DFT results

r2SCAN + spin-orbit coupling gives FePt4CuGa2 [P4/mmm] a Fe orbital moment for magnetization along the c axis of 0.019 Bohr magnetons, an orbital moment μ_L of Fe for spins parallel to the a axis of 0.053 Bohr magnetons and an orbital moment μ_L of Pt for spins parallel to the a axis of 0.025 Bohr magnetons.
r2SCAN + spin-orbit coupling predicts that rhombohedral CrMg2Y3S8 [R-3m] has an orbital contribution to the Cr magnetic moment with spins oriented along [−0.09 0.09 1] of -0.020 Bohr magnetons and a m_orb(Cr) for M ∥ [110] of -0.019 Bohr magnetons.
r2SCAN predicts that tetragonal AuAs [P42/mmc] has a principal EFG component V_zz at the Au site of 40.3 ×10²¹ V/m², a gold electric field gradient (EFG) asymmetry parameter of 0.60, an Au NQCC (absolute value) of 533 MHz and a highest NQR transition frequency for Au of 282 MHz.
r2SCAN+rVV10 gives 197Au Mössbauer spectroscopy of monoclinic AlAuSe2 [P21/m] a quadrupole splitting (QS) at the Au site of 3.78 mm/s, a principal EFG component V_zz at the Au site of 35.6 ×10²¹ V/m² and a gold electric field gradient (EFG) asymmetry parameter of 0.04.
r2SCAN + spin-orbit coupling gives orthorhombic CoNiCuSe4 [Imma] a magnetocrystalline anisotropy constant of 0.018 MJ/m³ and a magnetic anisotropy energy (MAE) of 0.014 meV per magnetic atom.
r2SCAN with HSE06 band edges predicts that Pm on Nb's site in R-Nb2O5 [C2/m] (remark: further charges may be stable; 4f levels left out) has a (−2/0) thermodynamic transition level above the valence band edge of 1.62 eV and a (−2/0) thermodynamic transition level below the conduction band edge of 2.11 eV.
r2SCAN with HSE06 band edges predicts that silicon at the vanadium position in scheelite-type lutetium orthovanadate [I41/a] (at the defect's most favorable μ limit) (remark: further charges may be stable) has a formation energy for E_F in the middle of the band gap of 0.79 eV.
r2SCAN + spin-orbit coupling predicts that double perovskite strontium yttrium ruthenate has an orbital contribution to the Ru magnetic moment with spins oriented along [1 0 0.64] of -0.016 Bohr magnetons and a Ru orbital magnetic moment (spin quantization axis along b) of -0.017 Bohr magnetons.